| crystal | space group | system | theory | remark | result |
|---|---|---|---|---|---|
| antipolar orthorhombic (Pbca) HfO2 with La on 3.12% of the cation sites and Nb on 3.12% of the cation sites | - | stress-free, one quasi-random Hf30LaNbO64 cell | HSE06 on r2SCAN+rVV10 geometries | not checked against measurements | highest occupied electronic level measured from that of the polar Pca2_1 structure, with energies lined up at the anions -0.04 eV; ΔE_CBM vs polar Pca21 phase (anion alignment) 0.00 eV |
| In-Ga-Zn oxide (amorphous, 2:2:1 metal atomic ratio) | - | Ga atom (bonded to 5 O at 1.86 to 2.19 Å), quenched structure 2, no defects | LAK on r2SCAN geometries | such values missed their lab check; a learned potential made the glass; the sign means little, as η is near 1 | gallium-71 quadrupolar coupling C_Q 15.9 MHz |
| bare InP(110) | - | Cl atom (in ClMoO2; bonded to Mo) of the adsorbed product of the step MoO2Cl2 → MoO2Cl* + Cl*, coverage 0.68 per nm² | r2SCAN+rVV10 | the product may have lower forms | chlorine–molybdenum bond length 2.24 angstrom; z coordinate relative to the highest non-hydrogen atom of the slab without adsorbate 3.3 angstrom |
| amorphous WO₃ with 4.1 OH/nm² (model of the native oxide on W) | - | bis(ethylcyclopentadienyl)ruthenium adsorbed on a full inhibitor layer of bis(dimethylamino)dimethylsilane (bound by SiMe2(NMe2)2 + 2 H* → SiC4H13N* + C2H7N; 2.0 per nm²), 1.46 nm² supercell | transition-state theory on ωB97M-V//r2SCAN+rVV10 | not checked against measurements; one patch of a glass that a learned potential made; with estimated vibrations | Arrhenius E_des for intact molecular desorption at 250 °C 0.85 eV; 150 °C rate constant for desorption as the intact molecule, as log10(k/s⁻¹) 8.1; 250 °C rate constant for desorption as the intact molecule, as log10(k/s⁻¹) 10.1; 350 °C rate constant for desorption as the intact molecule, as log10(k/s⁻¹) 11.3 |
| the reaction CHOH* → HCO* + H* on Al-terminated Al3Ti(110) | - | - | rev-vdW-DF2 | not checked against measurements | reaction energy with each species adsorbed separately -0.62 eV |
| the gas-phase ion-pair formation e⁻ + ZrF4 → ZrF3⁺ + F⁻ + e⁻ | - | - | PBE0-D3(BJ)//ωB97X-D3(BJ) | not checked against measurements | thermodynamic threshold (T = 0 K) 11.27 eV |
| amorphous InGaZnO4 (cooled at 270 K/ps) | - | O atom (bonded to 1 Ga and 3 Zn at 1.88 to 2.11 Å), defect-free, quenched sample 8 | r²SCAN | such values missed their lab check; a learned potential made the glass | electric quadrupole coupling constant C_Q of the O-17 nucleus -1.65 MHz; quadrupolar asymmetry parameter η_Q 0.59 |
| β-Si₃N₄(0001) with mixed OH/NH termination (6.0 and 6.0 groups per nm², respectively) | - | reaction Ru(dmbd)(CO)3 → Ru(dmbd)(CO)2* + CO (Ru(dmbd)(CO)3 = tricarbonyl(2,3-dimethylbutadiene)ruthenium), 1.50 nm² supercell | optB88-vdW//r2SCAN+rVV10 | not checked against measurements; the slab has a lower form | ΔE, separated reactants → adsorbed products 0.51 eV; ΔE_rxn (separated reactants → separated products) 0.70 eV; desorption energy of the gaseous by-product 0.19 eV |
| In-Ga-Zn oxide (amorphous, 1:1:2 metal atomic ratio) | - | O atom (bonded to 2 In and 2 Zn at 1.93 to 2.45 Å), quenched structure 6, no defects | r2SCAN with semicore states | such values missed their lab check; a learned potential made the glass | electric quadrupole coupling constant C_Q of the O-17 nucleus -3.44 MHz |
| hydrolytic cleavage of Si(CH₃)₃-OSiH₃ (model cluster for low-k SiOCH) at its Si–O bond with the aid of HF in aqueous medium | - | 1 M etchant, +3 explicit H2O, direct reaction, no adduct formed | r2SCAN-D4/SMD//B3LYP-D4 | this method missed its lab check | overall free-energy barrier ΔG‡ (25 °C, largest climb from the reactants or any earlier minimum) 106.7 kJ/mol; log10 of the reaction rate per bond in 1/s from the Eyring equation at 25 °C with 1 M etchant -5.9 |
| bare ruthenium(0001) | - | reaction Ru(acac)2(CO)2 → Ru(acac)2(CO)* + CO* (Ru(acac)2(CO)2 = bis(acetylacetonato)dicarbonylruthenium), at a gas pressure of 10 Pa, in a 1.57 nm² simulation cell | transition-state theory on rev-vdW-DF2//r2SCAN+rVV10 | this method missed its lab check on sticking probabilities; the adsorbed molecule has a nearly broken bond | log k (base 10, k in s⁻¹) for the surface reaction from the adsorbed state at 250 °C 8.7 |
| otherwise hydrogen-saturated 2×1 silicon (001) surface | - | band of the antisymmetric Si-H stretch of SiH3 bonded to Ge (2 modes per cell) at the reacting site after the step Si2H6(g) → SiH3* + SiH3* (at the two atoms of one dimer (bare Si and bare Ge)), cell area 2.4 nm² | rev-vdW-DF2 | not checked against measurements; the product may have lower forms | IR band intensity per simulation cell (electric field along the surface normal) 7.9 km/mol |
| atomic Si overlayer on Mo₃Si(110), Si-terminated surface | - | surface cell area 1.35 nm² | r2SCAN+rVV10//rev-vdW-DF2 | not checked against measurements | average formation energy per adsorbed species at 0.7 per square nanometre, relative to SiH₄ and H₂ in the gas phase -0.52 eV; average formation energy per adsorbed species at 3.0 per square nanometre, relative to SiH₄ and H₂ in the gas phase -0.54 eV; average formation energy per adsorbed species at 5.9 per square nanometre, relative to SiH₄ and H₂ in the gas phase -0.50 eV; average formation energy per adsorbed species at 8.9 per square nanometre, relative to SiH₄ and H₂ in the gas phase -0.35 eV; average formation energy per adsorbed species at 11.8 per square nanometre, relative to SiH₄ and H₂ in the gas phase -0.27 eV; average formation energy per adsorbed species at 14.8 per square nanometre, relative to SiH₄ and H₂ in the gas phase -0.18 eV |
| vacuum-separated HfO₂ (110) slab containing 8 cation planes and constructed from the non-centrosymmetric orthorhombic structure (space group Pca2_1) | - | polarization along c, H₂O adsorbed on both sides, 3 per side per 36 Å² surface cell | r2SCAN+rVV10 | not checked against measurements | mean cation–OH bond distance for 3-fold coordinated OH at the surface 2.26 angstrom; average q_Bader of surface OH bound to 3 cations -0.68 e; mean cation–H₂O bond distance for 1-fold coordinated H₂O at the surface 2.22 angstrom; ⟨q_Bader⟩ of μ_1-H₂O at the surface -0.01 e |
| Na + I system (two neutral atoms in free space) | - | ΔE = E_pair − ΣE_atom, lowest electronic state identified | scalar-relativistic PBE0 | not checked against measurements | interatomic potential at 1.1 Å 65.12 eV; interatomic potential at 1.2 Å 43.58 eV; interatomic potential at 1.3 Å 29.86 eV; interatomic potential at 1.4 Å 20.68 eV; interatomic potential at 1.5 Å 14.21 eV; interatomic potential at 1.6 Å 9.451 eV |
| reaction [ZrF₃(OH)(H₂O)₄] ⇌ [ZrF₃(OH)₂(H₂O)]⁻ + 2 H₂O + H⁺ in aqueous solution | - | - | DLPNO-CCSD(T)/CBS//B3LYP-D4 plus ωB97M-V/SMD solvation with no outer waters and a literature proton hydration energy | the same calculation in ωB97M-V/SMD missed its lab check; the method's mean absolute error on like measurements is 4.4 log units | pKa value at 25 °C 0.8 |
| one additional In atom in normal-density a-SiO₂ (bond-switching model) | - | total charge +2, E_F halfway between the band edges, sample mean over cells with the metal at each cell's lowest-energy site | HSE06 on r2SCAN geometries | not checked against measurements; the glass is a bond-switching model | insertion energy relative to an isolated In atom 1.10 eV |
| polar o-phase (Pca21) HfO₂ containing uncompensated O vacancies at a site concentration of 3.12% | - | 0% biaxially strained (001) film, modeled with a cell of Hf₃₂O₆₂ | HSE06 on r2SCAN+rVV10 geometries | not checked against measurements | calculated band gap (counting any defect levels) 2.17 eV |
| palladium silicide | P6̄2m | free-standing (101̄0) nanofilm (thickness 0.56 nm), 7 atomic layers thick, terminated on each side by Pd 0.34 Å above the next Si plane before relaxation, current in the [12̄10] direction at 300 K | RPBE on rescaled r2SCAN geometries | not checked against measurements | width-normalised ballistic conductance for a chemical potential shift of -0.2 eV 3.35 G₀/nm; width-normalised ballistic conductance for a chemical potential shift of -0.1 eV 2.88 G₀/nm; width-normalised ballistic conductance for a chemical potential shift of +0.1 eV 1.98 G₀/nm; width-normalised ballistic conductance for a chemical potential shift of +0.2 eV 2.14 G₀/nm |
| gaseous boron tribromide (BBr3) | - | B atom (bonded to 3 Br), molecule in isolation | PBEsol ΔSCF on r2SCAN+rVV10 geometries | - | B 1s core-electron binding energy (CEBE) relative to vacuum after calibration to a single measured line 199.33 eV; ΔBE(B 1s) vs. gas-phase BCl₃ (reference B bonded to 3 Cl) -0.65 eV |
| antipolar orthorhombic Pbca HfO₂ with a silicon cation fraction of 6.25% | - | film constrained in plane to the (001) net of the polar phase, biaxially strained by -3%, own lowest-energy orientation, alloy modeled by one Hf₃₀Si₂O₆₄ SQS | PBEsol | not checked against measurements | smallest pseudocubic lattice constant 4.838 angstrom; intermediate axis length of the pseudocubic unit cell 5.107 angstrom; longest pseudocubic lattice parameter 5.213 angstrom |
| gas-phase reaction TeH(OH) → Te + H2O | - | - | PBE0-D3(BJ) | not checked against measurements; spin-orbit coupling is treated only roughly | ΔH_rxn at 298 K 36.0 kJ/mol; entropy change of the reaction at 298 K and 1 bar 99 J/(mol K) |
| gaseous PH(NH2) | - | name: amidohydridophosphorus | binary-encounter-Bethe (BEB) theory on Hartree-Fock orbitals with an ωB97M-V threshold | not checked against measurements; a structure keeps a stray imaginary mode | electron-impact total ionization cross section (TICS) at 50 eV 6.63 Å²; electron-impact total ionization cross section (TICS) at 70 eV 6.78 Å²; electron-impact total ionization cross section (TICS) at 100 eV 6.41 Å²; electron-impact total ionization cross section (TICS) at 200 eV 4.90 Å²; electron-impact total ionization cross section (TICS) at 500 eV 2.79 Å²; electron-impact total ionization cross section (TICS) at 1000 eV 1.67 Å² |
| α-alumina | - | point defect Ruᵢ, N↑ − N↓ equivalent to 1 μB at q = -1 and 0 μB at q = -2 | HSE06 | one charge is never the lowest (negative U); such energies were too low in their lab check | vertical defect-to-conduction-band transition energy, initial charge -2 3.34 eV; photon energy of vertical emission on hole capture at charge -2, if radiative 4.77 eV |